## monoclinic SrTcO3 (space group C2/m, monoclinic), (100) surface plane, 6.1 Å thick
DFT-PBEsol results
ionisation energy: 3.24 eV

## manganese disulfide (MnS2), ultrathin sheet
DFT-r2SCAN results
ionisation energy: 6.02 eV

## monoclinic BeAs2 (space group P21/c, monoclinic), (001) surface plane, 11.0 Å thick
PBEsol+D3(BJ) results
ionisation energy: 4.99 eV

## monoclinic Ba2BiNbO6 (space group C2/m, monoclinic), (010) surface plane, 9.0 Å thick
DFT (LDA) results
ionisation energy: 4.30 eV